DFT results

When pyrite-type NiAs2 (Pa-3) (r2SCAN structure) is calculated with r2SCAN + SOC + Boltzmann transport with a constant mean free path (remark: the same calculation in r2SCAN missed its lab check), the Hall carrier density at 295 K from the absolute value of the average Hall coefficient is 0.361 ×10²² cm⁻³ and the Hall mobility per nanometre of carrier mean free path (T = 295 K) is 4.71 cm²/(V s).
We ran r2SCAN + SOC + Boltzmann transport with a constant mean free path on monoclinic RhSi (P2₁/c) (r²SCAN geometry, a < b < c setting) (remark: the same calculation in r2SCAN missed its lab check) and found that its Hall carrier density at 295 K from the absolute value of the average Hall coefficient is 0.693 ×10²² cm⁻³ and its Hall mobility per nanometre of carrier mean free path (T = 295 K) is 0.914 cm²/(V s).
We ran HSE06 + Boltzmann transport with a constant mean free path on hexagonal BaPdAs (P-6m2) (r²SCAN geometry) (remark: the same calculation in r2SCAN missed its lab check; without dispersion, so weakly bound layers or chains may lie too far apart; so anisotropic that a polycrystal's value can lie far from the mean) and found that its Hall carrier density at 295 K from the absolute value of the average Hall coefficient is 0.702 ×10²² cm⁻³ and its Hall mobility per nanometre of carrier mean free path (T = 295 K) is 4.53 cm²/(V s).
When cubic Pd₅Cu₅B₂ (F-43m) (r²SCAN geometry) is calculated with HSE06 + Boltzmann transport with a constant mean free path (remark: the same calculation in r2SCAN missed its lab check; may not be converged), the Hall carrier density at 295 K from the absolute value of the average Hall coefficient is 1.05 ×10²² cm⁻³ and the Hall mobility per nanometre of carrier mean free path (T = 295 K) is 2.43 cm²/(V s).
We ran PBEsol + Boltzmann transport with a constant mean free path on monoclinic La₄B₂CI₅ (C2/m) (structure optimized with r2SCAN, axes chosen so that a > c > b) (remark: the same calculation in r2SCAN missed its lab check; without dispersion, so weakly bound layers or chains may lie too far apart; so anisotropic that a polycrystal's value can lie far from the mean; numerically unsure, as it hardly conducts in one direction) and found that its Hall carrier density at 295 K from the absolute value of the average Hall coefficient is 0.131 ×10²² cm⁻³.
When orthorhombic TaRuSi (Ima2) (DFT-r2SCAN optimised structure, c_0 < a_0 < b_0) is calculated with LAK + Boltzmann transport with a constant mean free path (remark: the same calculation in r2SCAN missed its lab check; so anisotropic that a polycrystal's value can lie far from the mean), the Hall carrier density at 295 K from the absolute value of the average Hall coefficient is 0.711 ×10²² cm⁻³ and the Hall mobility per nanometre of carrier mean free path (T = 295 K) is 3.33 cm²/(V s).
We ran PBEsol + Boltzmann transport with a constant mean free path on orthorhombic La₂Ir₃Ge₅ (Ibam) (DFT-r2SCAN optimised structure, c_0 < a_0 < b_0) (remark: the same calculation in r2SCAN missed its lab check) and found that its Hall carrier density at 295 K from the absolute value of the average Hall coefficient is 1.48 ×10²² cm⁻³ and its Hall mobility per nanometre of carrier mean free path (T = 295 K) is 1.33 cm²/(V s).
When anti-NiAs-type NbN (r²SCAN geometry) is calculated with LAK + Boltzmann transport with a constant mean free path (remark: the same calculation in r2SCAN missed its lab check), the Hall carrier density at 295 K from the absolute value of the average Hall coefficient is 1.07 ×10²² cm⁻³ and the Hall mobility per nanometre of carrier mean free path (T = 295 K) is 2.11 cm²/(V s).
When rhombohedral TlMo₆S₈ (R-3) (r²SCAN geometry) is calculated with PBEsol + Boltzmann transport with a constant mean free path (remark: the same calculation in r2SCAN missed its lab check), the Hall carrier density at 295 K from the absolute value of the average Hall coefficient is 1.74 ×10²² cm⁻³ and the Hall mobility per nanometre of carrier mean free path (T = 295 K) is 0.920 cm²/(V s).
We ran PBEsol + Boltzmann transport with a constant mean free path on hexagonal Li₂Pd (P6/mmm) (r²SCAN geometry) (remark: the same calculation in r2SCAN missed its lab check; the lattice has imaginary phonons at 295 K in one or more functionals; so anisotropic that a polycrystal's value can lie far from the mean) and found that its Hall carrier density at 295 K from the absolute value of the average Hall coefficient is 2.77 ×10²² cm⁻³ and its Hall mobility per nanometre of carrier mean free path (T = 295 K) is 1.76 cm²/(V s).
We ran HSE06 + Boltzmann transport with a constant mean free path on orthorhombic K₄P₃ (Cmcm) (r²SCAN geometry, a < b < c setting) (remark: the same calculation in r2SCAN missed its lab check; without dispersion, so weakly bound layers or chains may lie too far apart; so anisotropic that a polycrystal's value can lie far from the mean; numerically unsure, as it hardly conducts in one direction) and found that its Hall carrier density at 295 K from the absolute value of the average Hall coefficient is 0.145 ×10²² cm⁻³.
We ran r2SCAN + Boltzmann transport with a constant mean free path on BaCu2As2 (I4/mmm) (r2SCAN structure) (remark: this method missed its lab check) and found that its Hall carrier density at 295 K from the absolute value of the average Hall coefficient is 5.79 ×10²² cm⁻³ and its Hall mobility per nanometre of carrier mean free path (T = 295 K) is 0.709 cm²/(V s).
When monoclinic Sr₃Ge₂N₂ (P2₁/m) (geometry optimized at the r²SCAN level, axis convention b < a < c) is calculated with LAK + Boltzmann transport with a constant mean free path (remark: the same calculation in r2SCAN missed its lab check; so anisotropic that a polycrystal's value can lie far from the mean; numerically unsure, as it hardly conducts in one direction), the Hall carrier density at 295 K from the absolute value of the average Hall coefficient is 1.99 ×10²² cm⁻³.
When B2 NiAl (Pm-3m) (r2SCAN structure) is calculated with r2SCAN + Boltzmann transport with a constant mean free path (remark: this method missed its lab check), the Hall carrier density at 295 K from the absolute value of the average Hall coefficient is 10.4 ×10²² cm⁻³ and the Hall mobility per nanometre of carrier mean free path (T = 295 K) is 0.824 cm²/(V s).
We ran r2SCAN + Boltzmann transport with a constant mean free path on orthorhombic LiLaGe₂ (Pnma) (geometry optimized at the r²SCAN level, axis convention b < a < c) (remark: this method missed its lab check; the bands' parts of the mean Hall coefficient nearly cancel, so unequal scattering could change even its sign; so anisotropic that a polycrystal's value can lie far from the mean) and found that its Hall carrier density at 295 K from the absolute value of the average Hall coefficient is 4.43 ×10²² cm⁻³ and its Hall mobility per nanometre of carrier mean free path (T = 295 K) is 0.305 cm²/(V s).
When D0a NbPt₃ (geometry optimized at the r²SCAN level, axis convention a < c < b) is calculated with r2SCAN + SOC + Boltzmann transport with a constant mean free path (remark: the same calculation in r2SCAN missed its lab check; so anisotropic that a polycrystal's value can lie far from the mean), the Hall carrier density at 295 K from the absolute value of the average Hall coefficient is 1.95 ×10²² cm⁻³ and the Hall mobility per nanometre of carrier mean free path (T = 295 K) is 1.90 cm²/(V s).
When Ti₂AlC MAX phase (r²SCAN geometry) is calculated with r2SCAN + Boltzmann transport with a constant mean free path (remark: this method missed its lab check; the bands' parts of the mean Hall coefficient nearly cancel, so unequal scattering could change even its sign; so anisotropic that a polycrystal's value can lie far from the mean), the Hall carrier density at 295 K from the absolute value of the average Hall coefficient is 5.53 ×10²² cm⁻³ and the Hall mobility per nanometre of carrier mean free path (T = 295 K) is 0.682 cm²/(V s).
When hexagonal Na₂CdSn (P6₃/mmc) (r²SCAN geometry) is calculated with r2SCAN + Boltzmann transport with a constant mean free path (remark: this method missed its lab check; its Fermi surface is small, so slight doping could change this greatly; the bands' parts of the mean Hall coefficient nearly cancel, so unequal scattering could change even its sign; so anisotropic that a polycrystal's value can lie far from the mean), the Hall carrier density at 295 K from the absolute value of the average Hall coefficient is 0.0724 ×10²² cm⁻³ and the Hall mobility per nanometre of carrier mean free path (T = 295 K) is 3.38 cm²/(V s).
We ran HSE06 + Boltzmann transport with a constant mean free path on LaIrIn5 (P4/mmm) (r2SCAN structure) (remark: the same calculation in r2SCAN missed its lab check) and found that its Hall carrier density at 295 K from the absolute value of the average Hall coefficient is 6.58 ×10²² cm⁻³ and its Hall mobility per nanometre of carrier mean free path (T = 295 K) is 0.494 cm²/(V s).
When Ta5Ga3 (I4/mcm) (r2SCAN structure) is calculated with HSE06 + Boltzmann transport with a constant mean free path (remark: the same calculation in r2SCAN missed its lab check; so anisotropic that a polycrystal's value can lie far from the mean), the Hall carrier density at 295 K from the absolute value of the average Hall coefficient is 0.897 ×10²² cm⁻³ and the Hall mobility per nanometre of carrier mean free path (T = 295 K) is 3.12 cm²/(V s).
We ran r2SCAN + SOC + Boltzmann transport with a constant mean free path on TaMoN (P4/nmm) (r2SCAN structure) (remark: the same calculation in r2SCAN missed its lab check; the lattice has imaginary phonons at 295 K in one or more functionals; so anisotropic that a polycrystal's value can lie far from the mean) and found that its Hall carrier density at 295 K from the absolute value of the average Hall coefficient is 3.35 ×10²² cm⁻³ and its Hall mobility per nanometre of carrier mean free path (T = 295 K) is 1.35 cm²/(V s).
We ran HSE06 + Boltzmann transport with a constant mean free path on hexagonal Hf₅GaSn₃ (P6₃/mcm) (r²SCAN geometry) (remark: the same calculation in r2SCAN missed its lab check; so anisotropic that a polycrystal's value can lie far from the mean) and found that its Hall carrier density at 295 K from the absolute value of the average Hall coefficient is 2.25 ×10²² cm⁻³ and its Hall mobility per nanometre of carrier mean free path (T = 295 K) is 1.34 cm²/(V s).
When Zr₂SnC MAX phase (r²SCAN geometry) is calculated with r2SCAN + SOC + Boltzmann transport with a constant mean free path (remark: the same calculation in r2SCAN missed its lab check), the Hall carrier density at 295 K from the absolute value of the average Hall coefficient is 3.08 ×10²² cm⁻³ and the Hall mobility per nanometre of carrier mean free path (T = 295 K) is 1.36 cm²/(V s).
We ran PBEsol + Boltzmann transport with a constant mean free path on hexagonal Cu₃Sn (P6₃/mmc) (r²SCAN geometry) (remark: the same calculation in r2SCAN missed its lab check) and found that its Hall carrier density at 295 K from the absolute value of the average Hall coefficient is 3.98 ×10²² cm⁻³ and its Hall mobility per nanometre of carrier mean free path (T = 295 K) is 1.59 cm²/(V s).